First-principles data

[r²SCAN with semicore states] amorphous mixed oxide of indium, gallium and zinc in the atomic proportions 10:1:1, O atom (bonded to 4 In at 2.09 to 2.24 Å), defect-free quenched configuration #6 (remark: such values missed their lab check; a learned potential made the glass): C_Q (e²qQ/h) of ¹⁷O = 3.25 MHz
[r²SCAN+rVV10] organosilicate glass (SiCOH) with one methyl group to each Si (modelled as Si22C22O33H66), reaction Si-CH3 + H2S → Si-SH + CH4 of one molecule with one Si-CH3 bond, at one 1.85 Å bond picked for a low transition state, with the attacked Si bonded to 2 O and 2 C, and the leaving C to 3 H and 1 Si at angles of 111°, 111° and 113° to the bond (remark: not checked against measurements; the glass is a bond-switching model): initial-state energy (molecule next to the bond) referenced to the free gas and the bare glass = -0.36 eV